Calculations on a neutral In-on-Ni antisite (site 2 of 2) in Ni6InSb (P-6m2) (24-atom cell, from the pure elements) with HSE06 hybrid DFT (remark: doubtful: it includes the strain energy of another functional's geometry) yield a formation energy of 0.7 eV.
Calculations on the (111) surface of cubic Mn3Pt (No. 221) (film thickness 6.2 Å) with PBEsol+DMFT yield a max. long-lived d moment (PM state) of 3.287 μB and a maximum short-time (τ = 0) d-shell moment of 3.514 μB.
With r²SCAN-L, we obtain for hexagonal KMo3Te3 (No. 176) an enthalpy of formation of -0.6 eV per atom.
Calculations on orthorhombic GdLa5Mg2Pt (No. 38) with DFT (PBEsol) yield an average distance from Gd to its 2 nearest neighbors of 3.316 Å.
Calculations on rhombohedral Al2Cu3Ni3 (No. 160) with MS-PBEl yield a density of states within about 0.4 eV of the Fermi energy of 0.530 states/eV per atom.
With r²SCAN+SOC, we obtain for lithium at the silver position (Li_Ag) (next to 9 Ag and 1 Sc) in tetragonal Ag5Sc (No. 123) (site fraction 1/20) a density of states within about 0.4 eV of the Fermi energy of 0.415 states/eV per atom.
With DFT-LDA, we obtain for Ge substituting for P (next to 4 Al) in GaAl5N3P3 (P3m1) (1 in 12) (remark: doubtful: it includes the strain energy of another functional's geometry) a substitution energy E_sub of 1.9 eV.
Calculations on rhombohedral Li2NaRh3S6 (No. 148) with SOGGA yield a bulk modulus of 76 GPa.
With HSE06 hybrid DFT, we obtain for the neutral oxygen interstitial (O_i) in monoclinic MnMo6Te6 (No. 12) (supercell of 26 atoms) (remark: not the ground state) a density of states within about 0.4 eV of the Fermi energy of 0.095 states/eV per atom, a DOS spin polarization near EF of -17.98 %, a total magnetic moment per cell of 9.947 μB and a largest atomic spin magnetic moment of 4.535 μB.
Calculations on a (110) film of Ba5GaMg4 (roughly 9 Å in thickness, a {110} face of the cubic parent, outermost gallium substituted with tin) with DFT (PBEsol) yield a mean nearest-neighbour distance of 3.551 Å, a geometric thickness (center to center of the outermost atoms) of 6.154 Å and a nearest-neighbor distance between a substituted site and the rest of the film of 3.459 Å.
Calculations on the (11-20) surface of hexagonal CuSiY (No. 194) (film thickness 8.2 Å) with HSE06 hybrid DFT yield a computed band gap Eg of 0.0 eV.
Calculations on the (001) surface of orthorhombic CHf2Ni (No. 63) (film thickness 8.4 Å) with vdW-DF3-opt2 (remark: doubtful: it includes the strain energy of another functional's geometry) yield a surface energy per unit area of 2.8 J/m².
Calculations on cadmium at the calcium position (Cd_Ca) in rhombohedral Au4CaMgY2 (No. 166) (site fraction 1/4) with N12 yield a substitution energy E_sub of 0.2 eV.
Calculations on Sc2In2S (R-3m) with optPBE-vdW yield a density of states within about 0.4 eV of the Fermi energy of 0.639 states/eV per atom.
With EV93, we obtain for the (11-20) surface of hexagonal N2W (No. 181) (film thickness 12.6 Å) a computed band gap Eg of 0.0 eV.
With BEEF-vdW, we obtain for a sheet of CoPtSe4 a density of states within about 0.4 eV of the Fermi energy of 0.793 states/eV per atom.